With optPBE-vdW, we obtain for Ba₂Ga₇Sn in P4̄m2 an enthalpy of formation of -0.45 eV/atom. Calculations on BiSO in I4/mmm with RPA@r²SCAN yield an enthalpy of formation of -0.94 eV/atom. Calculations on AuAgCo2In2 in P3m1 with DFT-PBEsol yield an enthalpy of formation of 0.14 eV/atom. Calculations on ThSnSe3 in P21/m with DFT-HSE06 yield an enthalpy of formation of -1.34 eV/atom.